Simulation summary

At the RPBE level, a pair made of N in an interstitial position and a W vacancy in hexagonal Al5W (P6_322) (remark: not checked against measurements) shows a relative formation energy of N (most stable site = 0) under extreme Al-rich conditions, at which a native defect forms at no energy cost of 0.88 eV, a relative formation energy of N (most stable site = 0) under extreme W-rich conditions, at which a native defect forms at no energy cost of 3.28 eV and a ΔE_f relative to the most stable N site (midpoint chemical potentials) of 2.08 eV.